* rhombohedral Hf2GaN (R3m), at 7.5 GPa: DFT-HSE06 calculated band gap E_g 0.00 eV
* trigonal AlBP2 (P3m1), at 3 GPa: DFT (LDA) calculated band gap E_g 0.18 eV
* Ca3Ga2O6 (I4/mmm), at 6 GPa: MN12-SX calculated band gap E_g 3.59 eV
* chalcopyrite beryllium silicon nitride (I-42d), +1% biaxial strain in the (110) plane: DFT-HSE06 calculated band gap E_g 4.89 eV
* trigonal Y3PdIn2 (P-3m1): DFT-HSE06 calculated band gap E_g 0.00 eV
* Sr2SF2 (P-3m1): DD-r2SCANH calculated band gap E_g 5.86 eV
* monoclinic Li2PbGeS3Se (Cm), +1% biaxial strain in the (010) plane: DFT-r2SCAN calculated band gap E_g 2.32 eV
* tetragonal WRu4Al3 (I4/mmm): DFT-HSE06 calculated band gap E_g 0.00 eV
* Sr2HfPtO6 (C2/m), +3% biaxial strain in the (001) plane: DFT-PBEsol calculated band gap E_g 1.67 eV
* rhombohedral AlGeS2 (R-3m), on the lattice of AlSnS2: HISS calculated band gap E_g 0.00 eV
* ZrNiGe half-Heusler, +3% biaxial strain in the (001) plane, other dimensions held: GW (G0W0@HSE06) calculated band gap E_g 1.21 eV
* rhombohedral InGa3Al4As8 (R3m): DFT-HSE06 calculated band gap E_g 1.37 eV